Computed values

An O atom (bonded to 2 In and 1 Zn; 3.38 Å from the defect) at an O vacancy (charge 0; the missing O was bonded to 1 In, 1 Ga and 1 Zn; nearest metals In at 1.8 Å, Zn at 1.9 Å, Ga at 2.3 Å, In at 2.9 Å and In at 3.5 Å) in amorphous InGaZnO4 was studied in DFT-r2SCAN (remark: such values missed their lab check; a learned potential made the glass), where its ¹⁷O quadrupolar coupling constant C_Q equals 5.17 MHz and its EFG asymmetry parameter η equals 0.19.